First-principles data

r2SCAN run on Ge₄Sn (space group C2/m), (100)-oriented surface, slab thickness 6.1 Å, H-passivated finished: theoretical lowest direct bandgap = 1.338 eV
PBE run on AuCuSn₂ (space group P-3m1) finished: lowest zone-centre optic mode frequency (negative when imaginary) = 81.35 cm-1
LDA run on Sn2Si3CGe4 (space group Imm2), In substituting for Si (site 3 of 3), 1 in 9 finished: density of electronic states g(E) within roughly 0.4 eV on either side of the Fermi level = 0.178 states/eV per atom
PBE+D3(BJ) run on Ta3NbS7Se (space group P3m1), Cl substituting for Se, 1 in 4 finished: lattice parameter along the a axis = 3.311 Å, lattice parameter c = 23.64 Å, mean distance between the dopant and its 3 nearest neighbours = 2.562 Å, lattice volume change on a per-atom basis = 0.137 %